{"formula": "bixbyite In2O3", "sg": "Ia-3", "case": "F on O's site next to a vacancy of In, charge -1, spin 1/2, on the In site with 6 O at a mean 2.19 Å, about C1 symmetry", "xc": "r2SCAN on HSE06 geometries", "remark": "this charge is never the stable one", "summed spin population Σρ(F) [electrons]": 0.00, "summed spin population Σρ(In) [electrons]": -0.02, "summed spin population Σρ(O) [electrons]": 1.02}
{"formula": "free pair of neutral sodium and mercury atoms", "case": "lowest electronic state found, classical scattering by the repulsive part of the potential, by centre-of-mass energy", "xc": "scalar-relativistic CCSD(T)", "remark": "not checked against measurements", "diffusion cross-section Q⁽¹⁾ at E = 100 eV [Å²]": 3.93, "diffusion cross-section Q⁽¹⁾ at E = 300 eV [Å²]": 2.34, "diffusion cross-section Q⁽¹⁾ at E = 1000 eV [Å²]": 1.19}
{"formula": "β-Si3N4(0001) carrying NH2 at 6.0 per nm² and NH at 6.0 per nm², with 4.0 NH2 per nm² converted to Cl", "case": "reaction NH2(surface) + 1/2 Cl2(g) → Cl(surface) + 1/2 N2(g) + H2(g), 1.50 nm² cell", "xc": "RPBE//r2SCAN+rVV10", "remark": "not checked against measurements", "avg. reaction energy, zero to current coverage [eV]": -0.54}
{"formula": "gas-phase reaction Si(OCH3)3(CH2CH2CH3) + C6H5OH → Si(OCH3)2(OC6H5)(CH2CH2CH3) + CH3OH", "case": "second reactant: a molecular model of a phenolic hydroxyl; surface modeled: an oxidised carbon mask, or a resist", "xc": "PW6B95-D3(BJ)//ωB97X-D3(BJ)", "remark": "not checked against measurements", "heat of reaction ΔH at 298 K [kJ/mol]": -3.2}
{"formula": "gaseous Ta(SiMe3)F4", "case": "name: tetrafluoro(trimethylsilyl)tantalum", "xc": "binary-encounter-Bethe (BEB) theory on Hartree-Fock orbitals with an ωB97M-V threshold", "remark": "not checked against measurements; Hartree-Fock's electronic state may differ from DFT's", "σ_ion (total, electron impact, 10 eV) [Å²]": 0.0642, "σ_ion (total, electron impact, 12 eV) [Å²]": 0.380, "σ_ion (total, electron impact, 15 eV) [Å²]": 1.28, "σ_ion (total, electron impact, 20 eV) [Å²]": 4.40, "σ_ion (total, electron impact, 30 eV) [Å²]": 10.4, "σ_ion (total, electron impact, 50 eV) [Å²]": 16.0}
{"formula": "reaction CH3OH* + Cl* → CH3O* + HCl* on the Ir(111) surface", "xc": "optB88-vdW//rev-vdW-DF2", "remark": "not checked against measurements", "Δ_rE for separately adsorbed species [eV]": 1.28}
{"formula": "SiMe3Cl adsorbed on hydroxylated monoclinic HfO2(-111), with 2.3 terminal OH and 2.3 bridging OH per nm²", "case": "coverage 0.76 per nm², intact", "xc": "r2SCAN+rVV10", "remark": "at best metastable, as a reacted form is lower in r2SCAN+rVV10", "surface deformation energy [eV]": 0.11, "deformation energy of the adsorbate [eV]": 0.06, "interaction energy between the deformed adsorbate and the deformed surface [eV]": -1.02, "change in nonlocal dispersion energy on adsorption [eV]": -0.41}
{"formula": "zinc-blende Si0.5Ge0.5", "case": "vacancy-vacancy pair (V_Si–V_Si), an ordered alloy, net spin 1 μB at charge +1 and 0 μB at charge 0", "xc": "HISS", "remark": "the same atoms are lower as another defect; it has rearranged away from the named sites; the spin is unsure; may be a broken-symmetry spin state", "mass-weighted displacement ΔQ between charge states +1 and 0 [amu^½ Å]": 2.79, "maximum atomic displacement between charge states +1 and 0 [Å]": 0.23}